Computed values

Formula & Symmetry & Method & Remark & Result \\
\hline
TiTa2VC2 & P3m1 & DFT (r2SCAN) & - & crystal density 10.42 g/cm3; energy relative to competing phases 94 meV per atom; E$_{coh}$ per atom 7.38 eV atom⁻¹; DOS at the Fermi level 0.52 per eV per atom \\
Fe$_5$Co$_4$Al & P4mm, tetragonal & DFT (r2SCAN) & the magnetic order is undecided & magnetic moment 0.00 μ_B/atom \\
P$\bar{1}$ HZO(110) [baddeleyite (110)] covered by C2/m zinc pyrovanadate (110) & - & r²SCAN+rVV10 with HSE06 band edges & - & valence band offset of the film with respect to the substrate -0.389 eV; conduction band offset of the film with respect to the substrate -2.31 eV \\
Fm$\bar{3}$m zirconium nitride (100)/F$\bar{4}$3m zinc sulfide (110) & - & r²SCAN+rVV10 & this method failed a lab check: work of separation & interfacial work of separation 0.944 J/m^2 \\
Fd-3m Pd13Te3(100) on Fm-3m KCl(100) & - & r²SCAN+rVV10 & this method failed a lab check: work of separation & interfacial work of separation 0.489 J/m^2 \\
CuBeAlSi$_2$S$_7$ & P3$_1$, trigonal & DD-r²SCANH with spin-orbit coupling & - & DD-r2SCANH minimum direct gap minus fundamental gap 0.00 eV \\
Fm$\bar{3}$m lithium sulfide (110)/R$\bar{3}$m RbErS$_2$(10$\bar{1}$4), coincidence cell 2 & - & r²SCAN+rVV10 & - & interfacial work of separation 0.730 J/m^2; shortest nearest-neighbour distance across the interface 2.39 angstrom; potential step due to the interface dipole 0.624 eV \\
Fm$\bar{3}$m tantalum carbide (100)/P4$_2$/mnm iridium oxide (110) & - & r²SCAN+rVV10 & - & interfacial work of separation 2.92 J/m^2; shortest nearest-neighbour distance across the interface 1.97 angstrom; ΔΦ (film relative to the substrate) -2.38 eV \\
P4$_2$/mnm magnesium fluoride (101)/R3m IGZO(11$\bar{2}$0) & - & r²SCAN+rVV10 & - & interfacial work of separation 0.580 J/m^2; shortest nearest-neighbour distance across the interface 2.04 angstrom; potential step due to the interface dipole 0.217 eV \\
monolayer germanium selenide/tantalum disulfide interface & - & r²SCAN+rVV10 & - & unrelaxed W$_{sep}$ 0.410 J/m^2; height of the monolayer above the substrate surface 3.09 angstrom; WF of the contact 6.07 eV; vacuum-level shift ΔE$_{vac}$ upon sheet adsorption -0.875 eV \\
Nb$_2$PS & Imm2, orthorhombic & DFT (r2SCAN) & - & modulus of elasticity in shear 122 GPa; elastic modulus (E) 302 GPa \\
Th6In2O & Fm-3m & DFT (r2SCAN) & - & maximum magnetic moment on an individual atom 0.02 Bohr magnetons; J$_s$ 0.03 T; modulus of the electron spin polarization P(E$_F$) 3 % \\
Pnma neodymium orthoborate (101) covered by Fm$\bar{3}$m lithium chloride (100) & - & r²SCAN+rVV10 with HSE06 band edges & 4f levels left out & valence band offset of the film with respect to the substrate -0.415 eV; conduction band offset of the film with respect to the substrate 1.06 eV \\
silver niobate/sodium antimonate interface on LSAT(001) & - & a dielectric-dependent hybrid with spin–orbit coupling & this method failed a lab check: barrier for electrons & conduction band offset of the second layer with respect to the first layer -0.258 eV \\
Al$_2$Si$_8$C$_9$O & P2$_1$, monoclinic & r²SCAN+rVV10 & - & E$_{form}$ -0.51 eV atom⁻¹ \\
Fm$\bar{3}$m platinum(111)/P$\bar{6}$m2 tungsten carbide (10$\bar{1}$0) & - & r²SCAN+rVV10 & - & interfacial work of separation 4.69 J/m^2; shortest nearest-neighbour distance across the interface 1.99 angstrom; ΔΦ (film relative to the substrate) 0.331 eV \\